| compound | space group | case | lab value | theory | remark | result |
|---|---|---|---|---|---|---|
| 2H-WS2 | #194 | two-dimensional crystal, thickness of 3 layers | - | r2SCAN+rVV10 | - | mean NN distance 2.409 Å; thickness d from the bottommost to the topmost atom 15.67 Å; average layer spacing d_avg 6.273 Å |
| ZnCdSSe | #156 | (11-20) surface, film thickness 6.0 Å | - | HSE06@PBE | - | conduction band minimum below the vacuum level 3.55 eV |
| beta-GaS | - | two-dimensional crystal, thickness of 2 layers | GaS (P63/mmc): ionisation energy = 6.5 eV | PBE+D3(BJ) | - | E_vac − E_VBM 5.95 eV |
| AlCu | R-3m | Cd substituting for Al, 1 in 16 | - | PBE+D3 | doubtful: it includes the strain energy of another functional's geometry | substitution energy E_sub 0.87 eV |
| WNbCN | #156 | (11-20) surface, film thickness 4.4 Å | - | PBEsol | - | electron work function 4.19 eV |
| GaAlN2 | P3m1 | (11-20) surface, 4.8 Å film | - | PBE | - | E_vac − E_VBM 5.44 eV |
| Ni | #225 | - | saturation moment per atom = 0.606 μB (fcc, 0 K) | LDA | - | net magnetic moment μ 0.60 μB per atom |
| SnGeSi2O8 | #5 | Ge-site Sb, 1 in every 4 substituted | - | r2SCAN+rVV10 | - | calculated width of the largest electronic gap close to EF 1.935 eV; calculated electronic gap between occupied and empty levels 1.114 eV |
| BiIn | #129 | - | a = 5.015, c = 4.771 Å (B10) | PBE | - | length of lattice vector a 4.961 Å; c 5.088 Å; D_calc 8.588 g/cm3; mean NN distance 3.158 Å; minimum distance between any two atoms 3.158 Å |
| Ti2GeSi3 | P2/c | Nb substituting for Ti (14-fold site), 25% Nb | - | r2SCAN | - | electronic DOS in a window of about ±0.4 eV centered on the Fermi energy 0.274 states/eV per atom |
| NaO3Br | #198 | - | optical gap = 4.85 eV (single crystal, fundamental absorption, indirect transitions, optical absorption) | r2SCAN | - | calculated energy gap 5.06 eV |
| ordered Ta0.75Nb0.25Se2 | #187 | neutral Se monovacancy (site 4 of 4), 36-atom supercell, referenced to the pure elements | - | PBE+D3(BJ) | - | defect formation energy 2.85 eV |
| ZnHgCdS3 | #156 | - | - | GLLB-SC | - | calculated width of the largest electronic gap close to EF 1.327 eV; calculated electronic gap between occupied and empty levels 1.327 eV |
| CoAl2Ru | #225 | (110) surface, film thickness 8.2 Å | - | PBE | - | electronic DOS in a window of about ±0.2 eV centered on the Fermi energy 0.871 states/eV per atom |
| Ta2AsP | Imm2 | - | - | PBE | - | length of lattice vector a 3.379 Å; lattice parameter b 3.420 Å; c 11.60 Å; D_calc 11.59 g/cm3; mean NN distance 2.560 Å; minimum distance between any two atoms 2.530 Å |
| RuSi | #166 | - | - | PBEsol | - | electronic DOS in a window of about ±0.4 eV centered on the Fermi energy 0.153 states/eV per atom; ⟨ρλ⟩ (orientational average) 16.89 10⁻¹⁶ Ω m²; ρ0λ within the basal plane 16.83 10⁻¹⁶ Ω m²; ρλ along the c-axis 17.02 10⁻¹⁶ Ω m² |
| B2GaAl2P5 | #160 | - | - | LDA | - | electron effective mass m* 0.37 m_0 |
| fcc Al | - | (111) surface, film thickness 11.7 Å | Al (Fm-3m): mean surface energy = 1.08 J/m² (at the melting point) | MEAM (force field) | - | γ_surf 0.63 J m-2 |
| ordered CdSe0.5S0.5 | #31 | - | - | PBEsol | - | D_calc 5.268 g/cm3; mean NN distance 2.551 Å; length of lattice vector a 4.214 Å; lattice parameter b 7.314 Å; c 6.870 Å; mean nearest-neighbour (NN) distance of cadmium for a coordination number of 4 2.582 Å |
| Hf2N2O | I4/mmm | - | - | PBE | - | calculated width of the largest electronic gap close to EF 1.847 eV; calculated electronic gap between occupied and empty levels 1.847 eV |
| Zn3GaAl2In3O12 | #8 | - | - | PBE+D3 | doubtful | directionally averaged hole effective mass (harmonic mean) 1.899 m_0 |
| Al5GaN6 | #8 | neutral Al monovacancy (site 5 of 5), cell size N_atoms = 36 | - | HSE06@PBE | - | calculated width of the largest electronic gap close to EF 3.033 eV; calculated electronic gap between occupied and empty levels 0.829 eV; net spin magnetization integrated over the cell 3 μ_B; largest local spin magnetic moment μ_spin 0.219 μ_B |
| lacunar spinel GaV4S8 | #216 | (001) surface, film thickness 14.6 Å | - | r2SCAN | - | net magnetic moment μ 0.38 μB per atom |
| InGa2AlSb4 | Pmm2 | neutral Ga vacancy (site 2 of 2), under -1.6% of biaxial strain in the (001) plane ({001} on the underlying tetragonal axes), 32-atom cell, from the pure elements | - | PBEsol | - | defect formation energy 1.84 eV |